Task: estimate the harmonic transition-state theory on r2SCAN+rVV10//rev-vdW-DF2 result for the Si(CH3)3* fragmentation step giving Si(CH3)2* + CH3* on an Pt(111) slab (remark: the same calculation in rev-vdW-DF2 missed its lab check on barriers).
Answer: log10 of the forward rate constant in s⁻¹ at 200 °C 9.1, log10 of the forward rate constant in s⁻¹ at 300 °C 9.7, log10 of the forward rate constant in s⁻¹ at 400 °C 10.1 and common logarithm of the rate constant of the back reaction in s⁻¹ per site, at 300 °C and unit coverages 2.8

Q: What does harmonic transition-state theory on optB88-vdW//rev-vdW-DF2 give for Mo(CH2CHCH2)4* dissociation to Mo(CH2CHCH2)3* + CH2CHCH2* on CH2CHCH2-precovered Mo(110) (2.9 CH2CHCH2 nm⁻²) (supercell area of 1.75 nm²) (remark: the same calculation in rev-vdW-DF2 missed its lab check on clean surfaces' barriers; the layer rearranges into a higher form than its reference, and a lower one may exist; the search may have missed a lower arrangement of the layer; no saddle, and the path may rise further; may be too fast, as any rise to the separated fragments isn't counted)?
A: The log10 of the forward rate constant in s⁻¹ at 200 °C is 9.7, the log10 of the forward rate constant in s⁻¹ at 300 °C is 10.3 and the log10 of the forward rate constant in s⁻¹ at 400 °C is 10.7.

Task: estimate the harmonic transition-state theory on rev-vdW-DF2 result for the reaction Zn(C2H5)2* → Zn(C2H5)* + C2H5* on Ru(0001) precovered with 9.8 O per nm² (1.02 nm² cell) (remark: this method missed its lab check on clean surfaces' barriers; it may split as it lands; may be too fast, as any rise to the separated fragments isn't counted).
Answer: log10 of the forward rate constant in s⁻¹ at 200 °C 12.6, log10 of the forward rate constant in s⁻¹ at 300 °C 12.6 and log10 of the forward rate constant in s⁻¹ at 400 °C 12.7

Q: What does harmonic transition-state theory on optB88-vdW//rev-vdW-DF2 give for the reaction Ir(CH2CH)(acac)* → Ir(acac)* + CH2CH* on Ir(100) (acac: acetylacetonate) (remark: the same calculation in rev-vdW-DF2 missed its lab check on barriers)?
A: The log10 of the forward rate constant in s⁻¹ at 200 °C is 7.3, the log10 of the forward rate constant in s⁻¹ at 300 °C is 8.6, the log10 of the forward rate constant in s⁻¹ at 400 °C is 9.4 and the common logarithm of the rate constant of the back reaction in s⁻¹ per site, at 300 °C and unit coverages is 5.8.

Task: estimate the harmonic transition-state theory on rev-vdW-DF2 result for the reaction Si2H6* → SiH3SiH2* + H* on Si-terminated CoSi2(111) precovered with 3.4 (EtCp) per nm² (1.49 nm² cell) (remark: this method missed its lab check on clean surfaces' barriers; the layer has a lower arrangement that the search missed; the barrier may be too high, as the path starts above the reactants' lowest state; a lower path may have been missed).
Answer: log10 of the forward rate constant in s⁻¹ at 200 °C -11.3, log10 of the forward rate constant in s⁻¹ at 300 °C -7.4, log10 of the forward rate constant in s⁻¹ at 400 °C -4.6 and log₁₀ of the reaction probability per gas-surface collision at 300 °C, without blocking by the layer -19.6

Task: estimate the harmonic transition-state theory on RPBE//rev-vdW-DF2 result for the reaction Sc(Me-amd)Cp2* → ScCp2* + Me-amd* on Al/Sc-terminated Al3Sc(111) precovered with 6.9 CH3 per nm² (2.03 nm² cell, Me-amd: N,N'-dimethylacetamidinate) (remark: the layer rearranges into a higher form than its reference, and a lower one may exist; DFT didn't follow the whole path; may be too fast, as any rise to the separated fragments isn't counted; the reactant is unbound in this method, so this means little).
Answer: log10 of the forward rate constant in s⁻¹ at 200 °C -34.6, log10 of the forward rate constant in s⁻¹ at 300 °C -26.8 and log10 of the forward rate constant in s⁻¹ at 400 °C -21.3

Q: What does harmonic transition-state theory on rev-vdW-DF2 give for the reaction N2H4* → NH2NH* + H* on Rh(211) precovered with 1.7 hfac per nm² (1.78 nm² cell, hfac: hexafluoroacetylacetonate) (remark: this method missed its lab check on clean surfaces' barriers; the layer rearranges into a higher form than its reference, and a lower one may exist; the layer has a lower arrangement that the search missed; the barrier may be too high, as the path starts above the reactants' lowest state; the search may have missed a lower arrangement of the layer)?
A: The log10 of the forward rate constant in s⁻¹ at 200 °C is 1.8, the log10 of the forward rate constant in s⁻¹ at 300 °C is 3.9, the log10 of the forward rate constant in s⁻¹ at 400 °C is 5.4 and the common logarithm of the rate constant of the back reaction in s⁻¹ per site, at 300 °C and unit coverages is 3.5.

Task: estimate the harmonic transition-state theory on optB88-vdW//rev-vdW-DF2 result for the reaction SiCl* → Cl* + Si* on Si-terminated NbSi2(10-12) precovered with 3.9 N per nm² (supercell area of 1.53 nm²) (remark: the same calculation in rev-vdW-DF2 missed its lab check on clean surfaces' barriers; the surface itself rearranges; the layer has a lower arrangement that the search missed; the search may have missed a lower arrangement of the layer).
Answer: log10 of the forward rate constant in s⁻¹ at 200 °C 8.3, log10 of the forward rate constant in s⁻¹ at 300 °C 9.0 and log10 of the forward rate constant in s⁻¹ at 400 °C 9.5